MACE-MPA-0 (machine-learned potential) predicts that CrCo7 (#187) has a lowest q = 0 optical phonon frequency ν_opt (minus sign if imaginary) of 122.1 cm⁻¹.
GGA-PBEsol gives Ba3Mg3In2Ga (P-62m) a lowest q = 0 optical phonon frequency ν_opt (minus sign if imaginary) of 55.18 cm⁻¹.
SevenNet-l3i5 (machine-learned potential) gives TiInCl6 (#148) a lowest q = 0 optical phonon frequency ν_opt (minus sign if imaginary) of 74.54 cm⁻¹.
GGA-PBEsol gives RbMgAs (#129) a lowest q = 0 optical phonon frequency ν_opt (minus sign if imaginary) of 70.60 cm⁻¹.
SevenNet-0 (machine-learned potential) gives ScCuOSe (#166) a lowest q = 0 optical phonon frequency ν_opt (minus sign if imaginary) of 82.74 cm⁻¹.
r²SCAN gives LiZrRhGe (#216) a lowest q = 0 optical phonon frequency ν_opt (minus sign if imaginary) of 173.2 cm⁻¹.
DFT-LDA predicts that Ag2PdO2 (#71) has a lowest q = 0 optical phonon frequency ν_opt (minus sign if imaginary) of 34.34 cm⁻¹.
PET-MAD-S 1.6 (machine-learned potential) gives LiCaLuF6 (#143) a lowest q = 0 optical phonon frequency ν_opt (minus sign if imaginary) of 137.3 cm⁻¹.
SevenNet-0 (machine-learned potential) predicts that HfZr3TiO10 (#160) has a lowest q = 0 optical phonon frequency ν_opt (minus sign if imaginary) of -75.75 cm⁻¹.
DFT-LDA gives Mn4FePtNi4 (P4/m) a lowest q = 0 optical phonon frequency ν_opt (minus sign if imaginary) of 84.38 cm⁻¹.
r²SCAN+D3(BJ) gives C7H3F2N (#11) (pressurized to 2 GPa) a lowest q = 0 optical phonon frequency ν_opt (minus sign if imaginary) of 48.19 cm⁻¹.
GGA-PBEsol predicts that V5W2 (#166) has a lowest q = 0 optical phonon frequency ν_opt (minus sign if imaginary) of 139.1 cm⁻¹.
MACE-MPA-0 (machine-learned potential) predicts that MnNi5 (#65) has a lowest q = 0 optical phonon frequency ν_opt (minus sign if imaginary) of 159.3 cm⁻¹.
MACE-MPA-0 (machine-learned potential) predicts that HfTiW2Si4 (#47) has a lowest q = 0 optical phonon frequency ν_opt (minus sign if imaginary) of -130.0 cm⁻¹.
PET-OMat-S (machine-learned potential) predicts that CsErCdSe3 (#63) has a lowest q = 0 optical phonon frequency ν_opt (minus sign if imaginary) of 29.57 cm⁻¹.
r²SCAN predicts that Gd4BiSbN4 (#123) has a lowest q = 0 optical phonon frequency ν_opt (minus sign if imaginary) of 25.50 cm⁻¹.
GGA-PBEsol predicts that Zr2FeIr2CoGa2 (P-4m2) has a lowest q = 0 optical phonon frequency ν_opt (minus sign if imaginary) of 96.94 cm⁻¹.
GGA-PBEsol predicts that Cu3BrI2 (#44) has a lowest q = 0 optical phonon frequency ν_opt (minus sign if imaginary) of 43.55 cm⁻¹.
MEAM (force field) predicts that Co3Pd5 (P4/mmm) has a lowest q = 0 optical phonon frequency ν_opt (minus sign if imaginary) of 64.67 cm⁻¹.
GGA-PBEsol predicts that BaMg2Si2O7 (#15) (under uniaxial strain of +2% in the [100] direction, other dimensions fixed) has a lowest q = 0 optical phonon frequency ν_opt (minus sign if imaginary) of 54.87 cm⁻¹, a direction-averaged optical dielectric constant of 2.919 and a polarization-averaged long-wavelength refractive index of 1.708.
MACE-MPA-0 (machine-learned potential) gives BaSrLaRuO6 (F-43m) (remark: not the ground state) a lowest q = 0 optical phonon frequency ν_opt (minus sign if imaginary) of -151.3 cm⁻¹.
PET-OMAD-S (machine-learned potential) gives Pd3Al2Sn3 (#166) a lowest q = 0 optical phonon frequency ν_opt (minus sign if imaginary) of -96.97 cm⁻¹.
SevenNet-l3i5 (machine-learned potential) gives Pt3Al5 (Cmmm) a lowest q = 0 optical phonon frequency ν_opt (minus sign if imaginary) of 33.55 cm⁻¹.
PET-OMat-S (machine-learned potential) gives In2SnGeGa2Se6 (Amm2) a lowest q = 0 optical phonon frequency ν_opt (minus sign if imaginary) of -78.20 cm⁻¹.